Simulation summary

According to DFT (PBEsol), a P atom occupying an Al lattice site in L12 scandium trialuminide (remark: not checked against measurements) has a lowest principal value of the force dipole tensor (positive when it dilates the crystal) of -3.4 eV, a second-largest principal component of the elastic dipole tensor (positive if the defect expands the lattice) of -3.4 eV and a largest principal value of the elastic dipole tensor (positive for lattice expansion) of 1.3 eV.
According to DFT (r2SCAN), an O interstitial in ferroelectric orthorhombic hafnium dioxide (ground-state structure at each charge state q) (remark: not checked against measurements) has a lowest principal value of the elastic dipole tensor for q = -2, E_F = E_VBM (positive = expansive) of 2.7 eV, a middle principal elastic dipole moment at charge -2, Fermi level at VBM (sign convention: positive expands the crystal) of 9.4 eV and a most positive principal value of the elastic dipole tensor for charge state -2, Fermi level pinned at the VBM (positive for an expansive defect) of 20.5 eV.
At the DFT (r2SCAN) level, the W-vacancy pair (W_{Al}–V_{Al}) in aluminum (space group Fm3̄m, no. 225) (lowest-energy state along the hop path) (remark: the same calculation in PBEsol missed its lab check) shows a lowest principal value of the force dipole tensor (positive when it dilates the crystal) of -5.8 eV, a second-largest principal component of the elastic dipole tensor (positive if the defect expands the lattice) of -3.6 eV and a largest principal value of the elastic dipole tensor (positive for lattice expansion) of -3.6 eV.
At the DFT (r2SCAN) level, the Mg-vacancy pair (Mg_{Rh}–V_{Rh}) in fcc metallic rhodium (lowest-energy state along the hop path) (remark: the same calculation in PBEsol missed its lab check) shows a lowest principal value of the force dipole tensor (positive when it dilates the crystal) of -6.4 eV, a second-largest principal component of the elastic dipole tensor (positive if the defect expands the lattice) of -5.0 eV and a largest principal value of the elastic dipole tensor (positive for lattice expansion) of -3.1 eV.
According to DFT (r2SCAN), a vacancy of Si next to interstitial H in Si2N2O (space group Cmc21) (in its lowest form at each charge) (remark: the supercell may bias an open shell's anisotropy; not checked against measurements) has a lowest principal value of the elastic dipole tensor for q = -2, E_F = E_VBM (positive = expansive) of 1.2 eV, a middle principal elastic dipole moment at charge -2, Fermi level at VBM (sign convention: positive expands the crystal) of 8.5 eV and a most positive principal value of the elastic dipole tensor for charge state -2, Fermi level pinned at the VBM (positive for an expansive defect) of 12.2 eV.
According to DFT (r2SCAN), a C atom occupying an O lattice site in hexagonal lanthanum(III) oxide (ground-state structure at each charge state q) (remark: not checked against measurements) has a lowest principal value of the elastic dipole tensor for q = -2, E_F = E_VBM (positive = expansive) of 7.3 eV, a middle principal elastic dipole moment at charge -2, Fermi level at VBM (sign convention: positive expands the crystal) of 10.6 eV and a most positive principal value of the elastic dipole tensor for charge state -2, Fermi level pinned at the VBM (positive for an expansive defect) of 10.6 eV.
According to DFT (r2SCAN), the Si-vacancy pair (Si_{Ga}–V_{In}) in IGZO (space group P2/m, no. 10) (cation-ordered structure, lowest-energy configuration for each charge state) (remark: not checked against measurements) has a lowest principal value of the elastic dipole tensor for q = -2, E_F = E_VBM (positive = expansive) of -7.4 eV, a middle principal elastic dipole moment at charge -2, Fermi level at VBM (sign convention: positive expands the crystal) of -6.6 eV and a most positive principal value of the elastic dipole tensor for charge state -2, Fermi level pinned at the VBM (positive for an expansive defect) of -2.1 eV.
According to DFT (PBEsol), interstitial Ni in hexagonal gallium(III) nitride (lowest-energy state along the hop path) (remark: a rival form or path lies close; the supercell may bias an open shell's anisotropy; not checked against measurements) has a lowest principal value of the elastic dipole tensor for q = +2, E_F = E_VBM (positive = expansive) of 6.1 eV, a middle principal elastic dipole moment at charge +2, Fermi level at VBM (sign convention: positive expands the crystal) of 15.5 eV and a most positive principal value of the elastic dipole tensor for charge state +2, Fermi level pinned at the VBM (positive for an expansive defect) of 15.5 eV.
At the DFT (r2SCAN) level, a F atom occupying an O lattice site in bixbyite indium sesquioxide (space group Ia3̄, no. 206) (ground-state structure at each charge state q) (remark: not checked against measurements) shows a lowest principal value of the elastic dipole tensor for q = +1, E_F = E_VBM (positive = expansive) of 1.3 eV, a middle principal elastic dipole moment at charge +1, Fermi level at VBM (sign convention: positive expands the crystal) of 2.3 eV and a most positive principal value of the elastic dipole tensor for charge state +1, Fermi level pinned at the VBM (positive for an expansive defect) of 3.2 eV.
According to DFT (r2SCAN), interstitial B in 4H-SiC (space group P63mc) (in its lowest form at each charge) (remark: not checked against measurements) has a lowest principal value of the elastic dipole tensor for q = +2, E_F = E_VBM (positive = expansive) of 3.9 eV, a middle principal elastic dipole moment at charge +2, Fermi level at VBM (sign convention: positive expands the crystal) of 3.9 eV and a most positive principal value of the elastic dipole tensor for charge state +2, Fermi level pinned at the VBM (positive for an expansive defect) of 5.4 eV.
According to hybrid DFT (HSE06), Cl on O's site next to a vacancy of O in rutile SnO2 (space group P42/mnm) (in the lowest form on its migration path) (remark: a rival form or path lies close; not checked against measurements) has a lowest principal value of the elastic dipole tensor for q = +3, E_F = E_VBM (positive = expansive) of 10.2 eV, a middle principal elastic dipole moment at charge +3, Fermi level at VBM (sign convention: positive expands the crystal) of 16.7 eV and a most positive principal value of the elastic dipole tensor for charge state +3, Fermi level pinned at the VBM (positive for an expansive defect) of 22.2 eV.
At the hybrid DFT (HSE06) level, a Fe atom occupying a Ga lattice site in monoclinic gallia (ground-state structure at each charge state q) (remark: the supercell may bias an open shell's anisotropy; not checked against measurements) shows a lowest principal elastic dipole moment at charge 0 (positive sign: defect expands the lattice) of 1.9 eV, an intermediate eigenvalue of the elastic dipole tensor in charge state 0 (positive for lattice expansion) of 2.1 eV and a largest eigenvalue of the defect force-dipole tensor at charge 0 (positive when the defect expands the lattice) of 2.1 eV.
At the DFT (r2SCAN) level, a Ge atom occupying an Al lattice site in C16 copper dialuminide (remark: not checked against measurements) shows a lowest principal value of the force dipole tensor (positive when it dilates the crystal) of 0.1 eV, a second-largest principal component of the elastic dipole tensor (positive if the defect expands the lattice) of 0.1 eV and a largest principal value of the elastic dipole tensor (positive for lattice expansion) of 2.8 eV.
According to hybrid DFT (HSE06), a Zr atom occupying a Si lattice site in β-silicon nitride (ground-state structure at each charge state q) (remark: the supercell may bias an open shell's anisotropy; not checked against measurements) has a lowest principal value of the elastic dipole tensor for q = -1, E_F = E_VBM (positive = expansive) of 13.9 eV, a middle principal elastic dipole moment at charge -1, Fermi level at VBM (sign convention: positive expands the crystal) of 25.8 eV and a most positive principal value of the elastic dipole tensor for charge state -1, Fermi level pinned at the VBM (positive for an expansive defect) of 29.4 eV.
According to DFT (r2SCAN), a Ni atom occupying an Al lattice site in 2H-aluminum nitride (ground-state structure at each charge state q) (remark: not checked against measurements) has a lowest principal elastic dipole moment at charge 0 (positive sign: defect expands the lattice) of 1.6 eV, an intermediate eigenvalue of the elastic dipole tensor in charge state 0 (positive for lattice expansion) of 1.6 eV and a largest eigenvalue of the defect force-dipole tensor at charge 0 (positive when the defect expands the lattice) of 2.2 eV.
According to DFT (r2SCAN), the As-Zn pair (As_{Si}–Zn_{Si}) in diamond cubic silicon (space group Fd3̄m, no. 227) (ground-state structure at each charge state q) has a lowest principal value of the elastic dipole tensor for q = -1, E_F = E_VBM (positive = expansive) of 1.7 eV, a middle principal elastic dipole moment at charge -1, Fermi level at VBM (sign convention: positive expands the crystal) of 2.0 eV and a most positive principal value of the elastic dipole tensor for charge state -1, Fermi level pinned at the VBM (positive for an expansive defect) of 2.0 eV.